Calculated properties

| Formula | System | Theory | Remark | Quadrupole coupling C_Q of ¹⁷O [MHz] | Field-gradient asymmetry η |
|---|---|---|---|---|---|
| amorphous InGaZnO4 of low density (5.53 g/cm³) | O atom (bonded to 3 In and 1 Zn; to 2 In and 1 Zn without the defect; 3.91 Å from the defect) at an O vacancy (charge 0; the missing O was bonded to 3 In and 1 Ga; nearest metals In at 1.5 Å, Ga at 1.8 Å, In at 2.6 Å, In at 2.7 Å and Ga at 3.2 Å) | r2SCAN | such values missed their lab check; a learned potential made the glass; includes a lasting rearrangement of the glass | -2.56 | 0.67 |